r2SCAN+D3(BJ) run on hexagonal diamond Sn(0001) surface (P63/mmc), hydrogen-terminated film, 11.6 Å thick (remark: doubtful: it includes the strain energy of another functional's geometry) finished: surface energy relative to the bulk and H2 molecules = 0.443 J/m²
PBE0@PBE run on rock-salt RbCl finished: calculated band gap = 7.10 eV; vs expt.: band gap = 8.2 eV (rocksalt, 80 K, direct, Γ15(3/2)-Γ1 interband threshold, optical absorption)
WC run on ordered Mg0.5Cd0.25Zn0.25O(010) surface (Cm), t_film = 8.4 Å finished: electron affinity = 3.82 eV
PBE run on Pd(001) surface, t_film = 9.7 Å finished: density of states within about 0.2 eV of the Fermi level = 2.005 states/eV per atom
r²SCAN run on rock-salt PbSe (Fm-3m), (110) surface, 17.5 Å film (remark: doubtful: it includes the strain energy of another functional's geometry) finished: surface energy = 0.36 J/m²
PET-OMat-S (machine-learned potential) run on AlBPN (I212121) finished: energy of mixing from AlBN2 and AlBP2 in the P-4m2 structure = 193.5 meV/atom
PBEsol run on ordered In0.4Ga0.4Al0.2P0.8As0.2 (Cm) finished: volume = 22.6 Å³ per atom
PET-OMAD-S (machine-learned potential) run on In4Ga2Al2Sb5As3 (Pm) finished: volume = 29.2 Å³ per atom
PBEsol run on CoNiGe2(010) surface (Pmc21), t_film = 17.8 Å finished: work function = 4.49 eV
r²SCAN run on ordered MgS0.5Se0.5 (P-4m2), As on the Se site, 1 of 8 replaced finished: net spin moment of the cell = 0.999 μB, largest spin moment on one atom = 0.315 μB
PBE run on PdP2(100) surface (C2/c), t_film = 11.8 Å finished: calculated band gap = 0.00 eV; vs expt.: bulk PdP2 (C2/c): band gap = 0.65 eV
LDA run on ZrSiO4(110) surface (I41/amd), t_film = 4.6 Å finished: mean distance to the nearest neighbour = 1.722 Å, distance between the film's outermost nuclei = 4.182 Å, shortest distance between two atoms = 1.640 Å
MACE-MPA-0 (machine-learned potential) run on ordered Hf0.5Zr0.5Si0.5Ge0.5O4 (I-4) finished: volume = 10.4 Å³ per atom
PBEsol run on TiCo (Pm-3m) (remark: doubtful) finished: density of states within about 0.2 eV of the Fermi level = 1.066 states/eV per atom, spin polarisation near the Fermi level = 16.32 %
PBEsol run on Fe2Ni(110) surface (Cmme), t_film = 3.5 Å (remark: doubtful: the cell's symmetry or starting geometry may have kept it from a lower structure) finished: distance between the film's outermost nuclei = 2.249 Å
LDA run on BiSbBr6 (C2) finished: volume = 31.8 Å³ per atom
r²SCAN run on Ga2AlBN2P2 (Pm) finished: density = 4.106 g/cm³, mean distance to the nearest neighbour = 1.863 Å, lattice constant a = 5.567 Å, lattice constant b = 3.340 Å, lattice constant c = 5.811 Å, β of the conventional cell = 90.73 °
MACE-MPA-0 (machine-learned potential) run on ScNb(11-20) surface (P-6m2), t_film = 6.1 Å finished: surface energy = 1.22 J/m²
GFN1-xTB (tight binding) run on hexagonal-diamond Ge (P63/mmc), under +1.2% of biaxial strain in the (0001) plane finished: calculated gap between filled and empty levels = 0.000 eV
LDA run on Al2CTe (R3m), Ga on the Al site (4-fold site), 1 of 32 replaced finished: calculated widest gap near the Fermi level = 0.402 eV, calculated gap between filled and empty levels = 0.000 eV
HSE03 run on β-HgS(110) surface, t_film = 12.5 Å finished: electron affinity = 4.87 eV
PBE run on columbite TiO2, N on the O site, 1 of 16 replaced finished: substitution energy = 4.91 eV
PBE run on W4GaS8(001) surface (F-43m), t_film = 9.8 Å finished: surface energy = 0.39 J/m²
PBEsol run on Zn2Ti3O8(0001) surface (R-3m), t_film = 14.1 Å finished: ionization energy = 6.61 eV
rSCAN run on TaGe2 (P6222), (0001) surface, 13.6 Å film finished: work function = 4.52 eV
PET-OMat-S (machine-learned potential) run on CdZnS2 (P3m1), neutral S vacancy (next to 3 Cd and 1 Zn), 36-atom cell, from the pure elements finished: formation energy = 1.98 eV
PBE run on Zr3Ge3N8 (R3), neutral vacant N site (next to 3 Ge), calculated in a cell of 28 atoms (remark: doubtful) finished: calculated widest gap near the Fermi level = 1.037 eV
LDA run on grattarolaite (Fe3PO7), neutral vacant Fe site, 33-atom supercell, elemental reference states (remark: not the ground state; doubtful: it includes the strain energy of another functional's geometry) finished: formation energy = 4.99 eV
rev-vdW-DF2 run on ordered NiCl1.5Br0.5 (C2/m), nanosheet, layer count 2 finished: mean distance to the nearest neighbour = 2.408 Å, height between the outermost atoms = 8.919 Å, mean spacing of the layers = 5.893 Å
PBEsol run on ordered Zn0.75Cd0.25Te (P63mc) finished: volume = 29.4 Å³ per atom
r²SCAN run on InSe, Ga on the In site in a sheet, 1 of 16 replaced finished: ionization energy = 5.66 eV
r²SCAN run on rock-salt BaS (Fm-3m), (110) surface, 13.7 Å film finished: ionization energy = 3.99 eV; vs expt.: BaS (cubic, Fm-3m): ionisation energy = 4.9 eV (298 K, photoelectric threshold)